Relaxed structures from a DFT study of interstitial Zn at the P core of the Lomer edge dislocation in GaP (F-43m)

They can include metastable forms and reference structures, such as a clean host or a free molecule. Learned potentials proposed many of the starting structures, and made any amorphous part.

The defect in the dipole's cell (Ga280P280Zn, charge +2), relaxed in r2SCAN:
561
Lattice="19.1433 -19.3605 -1.9294 19.1434 19.3605 1.9258 0 0 15.4207" pbc="T T T"
Ga 19.178 -17.301 0.001
P 17.376 -15.864 0
P 21.191 -15.92 -0.002
Ga 19.665 -11.772 -0.003
Ga 23.502 -11.81 -0.002
Ga 15.915 -11.676 -0.003
Ga 12.15 -11.514 -0.002
P 25.497 -10.462 0.001
P 21.601 -10.392 -0.003
P 10.211 -10.259 0
P 14.08 -10.265 -0.004
P 17.823 -10.338 -0.005
Ga 8.286 -6.426 0.004
Ga 12.127 -6.424 -0.003
Ga 15.881 -6.311 -0.006
Ga 19.603 -6.229 -0.003
Ga 23.465 -6.207 -0.005
Ga 27.399 -6.136 0.002
P 10.208 -5.177 0.001
P 6.461 -5.027 0.007
P 13.955 -5.024 -0.005
P 17.664 -4.844 -0.002
P 21.471 -4.83 -0.004
P 25.364 -4.766 -0.017
P 33.367 -4.791 0.006
Ga 8.983 -1.207 0.004
Ga 11.416 -1.208 -0.001
Ga 5.32 -0.793 0.004
Ga 15.089 -0.794 0
Ga 1.477 -0.715 0.004
Ga 18.935 -0.715 0.002
Ga 22.808 -0.666 0.001
Ga 35.892 -0.67 0.005
Ga 31.972 -0.574 0.015
Ga 26.705 -0.533 -0.008
Ga 31.345 -6.179 0.05
P 29.396 -4.742 0.074
P 18.791 -18.648 1.926
Ga 21.404 -14.553 1.925
Ga 17.593 -14.506 1.926
P 23.413 -13.208 1.925
P 19.549 -13.138 1.924
P 15.838 -12.999 1.924
Ga 10.21 -8.971 1.928
Ga 14.077 -8.975 1.924
Ga 17.832 -8.999 1.923
Ga 21.61 -9.001 1.923
Ga 25.491 -9.031 1.93
P 8.275 -7.711 1.931
P 12.147 -7.71 1.925
P 15.949 -7.625 1.923
P 19.696 -7.595 1.925
P 23.537 -7.614 1.923
P 27.417 -7.573 1.932
Ga 10.198 -3.904 1.928
Ga 6.559 -3.719 1.936
Ga 13.846 -3.715 1.921
Ga 17.474 -3.489 1.925
Ga 21.291 -3.456 1.923
Ga 25.231 -3.374 1.914
Ga 33.49 -3.385 1.927
Ga 29.37 -3.243 1.926
P 8.453 -2.445 1.929
P 11.951 -2.447 1.928
P 4.91 -2.13 1.93
P 15.503 -2.13 1.928
P 19.286 -2.065 1.927
P 23.144 -2.032 1.922
P 35.566 -2.037 1.927
P 27.148 -1.923 1.898
P 31.567 -1.936 1.927
Ga 7.866 1.826 1.929
Ga 12.539 1.821 1.931
Ga 3.892 2.012 1.929
Ga 16.518 2.009 1.932
Ga 20.379 2.06 1.932
Ga 24.149 2.136 1.94
Ga 34.543 2.123 1.93
Ga 27.701 2.568 1.923
Ga 31.002 2.561 1.919
P 10.206 2.976 1.931
P 5.998 3.322 1.927
P 14.412 3.316 1.934
P 18.365 3.437 1.933
P 22.175 3.506 1.935
P 25.757 3.768 1.928
P 32.945 3.764 1.923
P 29.354 4.112 1.924
Ga 8.273 7.412 1.931
Ga 12.145 7.41 1.934
Ga 16.06 7.543 1.935
Ga 19.894 7.588 1.935
Ga 23.648 7.685 1.931
Ga 27.415 7.847 1.928
P 10.211 8.875 1.933
P 14.069 8.889 1.936
P 17.96 8.963 1.935
P 21.739 9.02 1.933
P 25.484 9.095 1.931
Ga 23.68 13.045 1.934
Ga 16.119 13.136 1.936
Ga 19.966 13.127 1.933
P 18.099 14.525 1.93
P 21.9 14.514 1.93
Ga 15.882 -6.31 3.849
P 25.359 -4.77 3.848
Ga 26.784 -0.587 3.839
Ga 19.175 -17.303 3.853
P 17.372 -15.867 3.851
P 21.189 -15.921 3.852
Ga 19.666 -11.771 3.85
Ga 23.5 -11.811 3.854
Ga 15.914 -11.676 3.851
Ga 12.15 -11.514 3.854
P 25.495 -10.464 3.856
P 21.601 -10.391 3.85
P 10.212 -10.258 3.855
P 14.08 -10.265 3.852
P 17.822 -10.338 3.85
Ga 8.285 -6.425 3.859
Ga 12.127 -6.423 3.853
Ga 19.605 -6.227 3.851
Ga 23.459 -6.211 3.85
Ga 27.382 -6.129 3.856
Ga 31.325 -6.134 3.863
P 10.208 -5.177 3.856
P 6.459 -5.027 3.862
P 13.956 -5.024 3.85
P 17.666 -4.843 3.853
P 21.474 -4.829 3.852
P 33.351 -4.779 3.857
P 29.353 -4.657 3.867
Ga 8.984 -1.206 3.859
Ga 11.417 -1.208 3.854
Ga 5.316 -0.793 3.858
Ga 15.096 -0.795 3.855
Ga 1.468 -0.717 3.857
Ga 18.95 -0.717 3.855
Ga 22.834 -0.673 3.851
Ga 35.874 -0.674 3.854
Ga 31.927 -0.583 3.853
P 7.423 0.502 3.855
P 12.989 0.496 3.859
P 3.518 0.665 3.855
P 16.897 0.663 3.858
P 20.771 0.713 3.855
P 24.653 0.789 3.85
P 34.053 0.785 3.852
P 28.231 1.287 3.851
P 30.473 1.286 3.85
Ga 10.206 4.448 3.859
Ga 6.159 4.71 3.855
Ga 14.252 4.704 3.861
Ga 18.154 4.803 3.86
Ga 21.964 4.859 3.861
Ga 25.662 5.088 3.854
Ga 33.045 5.085 3.85
Ga 29.355 5.357 3.852
P 8.251 5.963 3.858
P 12.164 5.961 3.861
P 16.146 6.144 3.862
P 20.008 6.222 3.861
P 23.723 6.362 3.858
P 27.423 6.567 3.854
P 31.286 6.567 3.852
Ga 10.209 10.317 3.864
Ga 14.086 10.308 3.874
Ga 17.957 10.352 3.862
Ga 21.731 10.358 3.861
Ga 25.486 10.385 3.858
P 16.032 11.734 3.863
P 23.614 11.732 3.861
P 12.164 11.755 3.89
P 19.868 11.761 3.86
Ga 18.275 15.901 3.857
Ga 22.085 15.871 3.858
P 20.274 17.294 3.855
P 18.793 -18.647 5.781
Ga 21.404 -14.554 5.779
Ga 17.593 -14.506 5.776
P 23.412 -13.209 5.78
P 19.549 -13.138 5.777
P 15.839 -12.998 5.779
Ga 10.21 -8.971 5.783
Ga 14.077 -8.974 5.778
Ga 17.832 -8.999 5.777
Ga 21.608 -9.003 5.778
Ga 25.489 -9.029 5.783
P 8.274 -7.711 5.786
P 12.146 -7.71 5.78
P 15.949 -7.625 5.777
P 19.696 -7.595 5.779
P 23.535 -7.615 5.779
P 27.419 -7.566 5.785
Ga 10.197 -3.904 5.783
Ga 6.559 -3.719 5.791
Ga 13.847 -3.715 5.776
Ga 17.475 -3.489 5.78
Ga 21.292 -3.457 5.78
Ga 25.227 -3.377 5.779
Ga 33.483 -3.381 5.783
Ga 29.353 -3.227 5.787
P 8.452 -2.445 5.784
P 11.951 -2.447 5.783
P 4.908 -2.131 5.785
P 15.504 -2.13 5.783
P 19.288 -2.065 5.783
P 23.145 -2.033 5.781
P 35.56 -2.036 5.782
P 27.149 -1.927 5.782
P 31.557 -1.933 5.782
Ga 7.865 1.825 5.783
Ga 12.541 1.819 5.785
Ga 3.89 2.011 5.783
Ga 16.521 2.008 5.785
Ga 20.385 2.057 5.781
Ga 24.167 2.121 5.773
Ga 34.536 2.119 5.776
Ga 27.701 2.565 5.778
Ga 31.003 2.565 5.779
P 10.206 2.974 5.785
P 5.997 3.321 5.782
P 14.415 3.314 5.788
P 18.37 3.434 5.786
P 22.186 3.496 5.781
P 25.759 3.767 5.78
P 32.945 3.765 5.779
P 29.352 4.112 5.78
Ga 8.271 7.41 5.787
Ga 12.143 7.408 5.789
Ga 16.062 7.539 5.792
Ga 19.892 7.59 5.785
Ga 23.649 7.686 5.784
Ga 27.416 7.848 5.781
P 10.207 8.873 5.79
P 14.071 8.882 5.797
P 17.959 8.963 5.788
P 21.739 9.02 5.787
P 25.485 9.095 5.785
Ga 23.676 13.047 5.789
Ga 16.108 13.142 5.787
Ga 19.958 13.13 5.787
P 18.088 14.527 5.785
P 21.895 14.515 5.785
Ga 19.18 -17.301 7.706
P 17.379 -15.862 7.705
P 21.192 -15.92 7.707
Ga 19.664 -11.773 7.705
Ga 23.5 -11.811 7.707
Ga 15.914 -11.676 7.706
Ga 12.15 -11.514 7.708
P 25.496 -10.463 7.709
P 21.599 -10.393 7.705
P 10.21 -10.26 7.71
P 14.08 -10.265 7.706
P 17.822 -10.338 7.705
Ga 8.285 -6.425 7.714
Ga 12.126 -6.424 7.707
Ga 15.881 -6.31 7.703
Ga 19.602 -6.229 7.706
Ga 23.455 -6.214 7.708
Ga 27.377 -6.132 7.716
Ga 31.332 -6.138 7.713
P 10.207 -5.177 7.711
P 6.458 -5.027 7.716
P 13.955 -5.024 7.705
P 17.664 -4.844 7.708
P 21.471 -4.83 7.708
P 25.353 -4.771 7.71
P 33.356 -4.781 7.711
P 29.354 -4.665 7.706
Ga 8.983 -1.206 7.713
Ga 11.416 -1.208 7.708
Ga 5.316 -0.793 7.713
Ga 15.093 -0.795 7.709
Ga 1.47 -0.717 7.711
Ga 18.944 -0.717 7.71
Ga 22.823 -0.67 7.707
Ga 35.88 -0.672 7.707
Ga 26.762 -0.572 7.708
Ga 31.943 -0.576 7.7
P 7.423 0.502 7.71
P 12.987 0.496 7.715
P 3.518 0.666 7.71
P 16.894 0.664 7.713
P 20.763 0.715 7.71
P 24.635 0.799 7.704
P 34.06 0.79 7.706
P 28.23 1.286 7.707
P 30.473 1.283 7.708
Ga 10.205 4.447 7.713
Ga 6.158 4.708 7.71
Ga 14.25 4.703 7.715
Ga 18.153 4.801 7.712
Ga 21.957 4.866 7.698
Ga 25.661 5.09 7.706
Ga 33.046 5.086 7.705
Ga 29.353 5.357 7.707
P 8.25 5.961 7.713
P 12.162 5.959 7.715
P 16.146 6.14 7.716
P 20.003 6.225 7.71
P 23.722 6.363 7.71
P 27.422 6.568 7.709
P 31.285 6.566 7.707
Ga 10.207 10.322 7.716
Ga 14.074 10.325 7.716
Ga 17.954 10.352 7.715
Ga 21.729 10.358 7.715
Ga 25.485 10.385 7.713
P 16.028 11.738 7.714
P 23.612 11.732 7.715
P 12.144 11.787 7.717
P 19.865 11.761 7.714
Ga 18.271 15.901 7.712
Ga 22.082 15.871 7.713
P 20.271 17.294 7.71
P 18.805 -18.643 9.636
Ga 21.404 -14.554 9.635
Ga 17.593 -14.506 9.635
P 23.413 -13.208 9.635
P 19.549 -13.138 9.633
P 15.838 -12.999 9.635
Ga 10.21 -8.972 9.638
Ga 14.077 -8.975 9.633
Ga 17.831 -9 9.632
Ga 21.607 -9.005 9.633
Ga 25.49 -9.031 9.637
P 8.274 -7.712 9.641
P 12.146 -7.711 9.635
P 15.948 -7.625 9.632
P 19.695 -7.597 9.634
P 23.534 -7.619 9.634
P 27.42 -7.571 9.641
Ga 10.197 -3.905 9.639
Ga 6.56 -3.72 9.645
Ga 13.844 -3.716 9.631
Ga 17.467 -3.49 9.635
Ga 21.275 -3.46 9.637
Ga 25.195 -3.377 9.641
Ga 33.518 -3.389 9.638
Ga 29.43 -3.263 9.648
P 8.452 -2.446 9.638
P 11.949 -2.447 9.638
P 4.912 -2.13 9.64
P 15.499 -2.13 9.639
P 19.276 -2.064 9.639
P 23.119 -2.028 9.639
P 35.58 -2.033 9.637
P 31.607 -1.931 9.63
Ga 7.866 1.825 9.638
Ga 12.536 1.82 9.64
Ga 3.893 2.012 9.637
Ga 16.512 2.009 9.639
Ga 20.367 2.062 9.633
Ga 34.547 2.128 9.627
Ga 24.119 2.169 9.591
Ga 27.696 2.566 9.631
Ga 31.003 2.568 9.63
P 10.204 2.975 9.64
P 5.998 3.322 9.637
P 14.409 3.316 9.643
P 18.358 3.438 9.641
P 22.153 3.521 9.627
P 25.754 3.77 9.633
P 32.947 3.767 9.633
P 29.349 4.112 9.638
Ga 8.271 7.411 9.639
Ga 12.143 7.408 9.641
Ga 16.061 7.54 9.64
Ga 19.894 7.587 9.64
Ga 23.647 7.685 9.638
Ga 27.414 7.846 9.637
P 10.208 8.874 9.641
P 14.069 8.885 9.638
P 17.96 8.962 9.641
P 21.738 9.019 9.641
P 25.483 9.094 9.64
Ga 23.677 13.046 9.643
Ga 16.111 13.139 9.641
Ga 19.96 13.129 9.641
P 18.091 14.527 9.64
P 21.896 14.515 9.64
P 27.084 -1.898 9.659
Ga 31.359 -6.176 11.548
Ga 26.477 -0.467 11.541
P 24.495 0.882 11.542
Ga 19.18 -17.3 11.566
P 17.378 -15.862 11.564
P 21.192 -15.919 11.563
Ga 19.665 -11.773 11.561
Ga 23.502 -11.81 11.563
Ga 15.915 -11.676 11.562
Ga 12.15 -11.514 11.564
P 25.497 -10.462 11.565
P 21.6 -10.393 11.562
P 10.21 -10.26 11.565
P 14.08 -10.265 11.562
P 17.823 -10.338 11.561
Ga 8.286 -6.426 11.569
Ga 12.126 -6.425 11.562
Ga 15.88 -6.312 11.559
Ga 19.601 -6.231 11.561
Ga 23.457 -6.216 11.562
Ga 27.398 -6.135 11.572
P 10.208 -5.177 11.566
P 6.461 -5.027 11.571
P 13.954 -5.024 11.56
P 17.662 -4.844 11.563
P 21.468 -4.831 11.565
P 25.354 -4.777 11.564
P 33.375 -4.785 11.568
P 29.401 -4.722 11.556
Ga 8.982 -1.208 11.568
Ga 11.414 -1.209 11.564
Ga 5.321 -0.793 11.568
Ga 15.082 -0.795 11.565
Ga 1.48 -0.716 11.566
Ga 18.918 -0.716 11.565
Ga 22.755 -0.673 11.562
Ga 35.901 -0.67 11.561
Ga 32.001 -0.568 11.56
P 7.425 0.503 11.565
P 12.981 0.498 11.57
P 3.524 0.667 11.565
P 16.878 0.667 11.569
P 20.728 0.724 11.566
P 34.09 0.805 11.56
P 28.209 1.277 11.563
P 30.479 1.288 11.564
Ga 10.205 4.448 11.568
Ga 6.159 4.709 11.565
Ga 14.249 4.705 11.57
Ga 18.149 4.804 11.569
Ga 21.958 4.866 11.566
Ga 25.656 5.088 11.564
Ga 33.045 5.086 11.562
Ga 29.353 5.359 11.564
P 8.25 5.964 11.568
P 12.162 5.961 11.569
P 16.142 6.146 11.571
P 20.002 6.224 11.569
P 23.72 6.364 11.567
P 27.419 6.566 11.564
P 31.285 6.566 11.562
Ga 10.21 10.318 11.569
Ga 14.086 10.312 11.563
Ga 17.958 10.35 11.569
Ga 21.731 10.357 11.57
Ga 25.485 10.384 11.568
P 16.034 11.734 11.567
P 23.613 11.732 11.57
P 12.161 11.765 11.555
P 19.868 11.76 11.568
Ga 18.284 15.9 11.568
Ga 22.088 15.87 11.568
P 20.279 17.295 11.566
Ga 29.057 -1.595 11.969
P 18.801 -18.645 13.494
Ga 21.405 -14.553 13.491
Ga 17.593 -14.506 13.493
P 23.414 -13.208 13.491
P 19.55 -13.138 13.49
P 15.839 -12.998 13.49
Ga 10.21 -8.972 13.493
Ga 14.077 -8.975 13.489
Ga 17.832 -9 13.488
Ga 21.609 -9.003 13.49
Ga 25.492 -9.03 13.493
P 8.275 -7.712 13.496
P 12.146 -7.711 13.491
P 15.949 -7.625 13.488
P 19.696 -7.596 13.49
P 23.536 -7.617 13.491
P 27.426 -7.574 13.497
Ga 10.196 -3.905 13.494
Ga 6.564 -3.721 13.501
Ga 13.84 -3.717 13.487
Ga 17.457 -3.491 13.491
Ga 21.251 -3.457 13.491
Ga 25.149 -3.363 13.474
Ga 33.592 -3.391 13.5
P 8.454 -2.445 13.495
P 11.947 -2.447 13.493
P 4.918 -2.129 13.496
P 15.492 -2.129 13.493
P 19.26 -2.061 13.493
P 23.083 -2.025 13.488
P 35.623 -2.031 13.493
P 31.716 -1.925 13.508
P 26.926 -1.802 13.453
Ga 7.866 1.826 13.494
Ga 12.536 1.821 13.497
Ga 3.893 2.013 13.494
Ga 16.511 2.01 13.498
Ga 20.366 2.063 13.499
Ga 34.546 2.128 13.496
Ga 24.126 2.163 13.521
Ga 27.698 2.566 13.494
Ga 31.001 2.568 13.497
P 10.205 2.977 13.496
P 5.998 3.322 13.492
P 14.408 3.317 13.499
P 18.356 3.44 13.499
P 22.156 3.517 13.5
P 25.755 3.77 13.493
P 32.946 3.765 13.491
P 29.349 4.113 13.49
Ga 8.273 7.412 13.495
Ga 12.145 7.41 13.497
Ga 16.059 7.543 13.499
Ga 19.893 7.587 13.499
Ga 23.647 7.685 13.496
Ga 27.413 7.846 13.492
P 10.211 8.875 13.497
P 14.068 8.891 13.499
P 17.96 8.963 13.498
P 21.738 9.02 13.498
P 25.483 9.094 13.495
Ga 23.68 13.045 13.499
Ga 16.123 13.135 13.495
Ga 19.967 13.126 13.496
P 18.101 14.525 13.496
P 21.901 14.514 13.496
Zn 29.93 -3.599 13.572
P 7.425 0.503 15.421
P 12.985 0.498 15.425
P 3.523 0.667 15.421
P 16.888 0.666 15.425
P 20.753 0.719 15.423
P 24.604 0.822 15.434
P 34.075 0.796 15.425
P 28.226 1.286 15.418
P 30.473 1.272 15.414
Ga 10.206 4.449 15.424
Ga 6.16 4.71 15.421
Ga 14.25 4.705 15.427
Ga 18.15 4.804 15.427
Ga 21.958 4.865 15.431
Ga 25.659 5.088 15.423
Ga 33.046 5.086 15.418
Ga 29.352 5.358 15.419
P 8.251 5.964 15.423
P 12.163 5.962 15.426
P 16.143 6.146 15.428
P 20.003 6.225 15.428
P 23.721 6.363 15.424
P 27.42 6.567 15.42
P 31.285 6.566 15.417
Ga 10.217 10.32 15.426
Ga 14.079 10.321 15.429
Ga 17.958 10.351 15.426
Ga 21.731 10.357 15.426
Ga 25.486 10.384 15.424
P 16.034 11.736 15.426
P 23.614 11.732 15.426
P 12.157 11.78 15.435
P 19.869 11.76 15.425
Ga 18.313 15.897 15.423
Ga 22.099 15.869 15.423
P 20.296 17.296 15.421
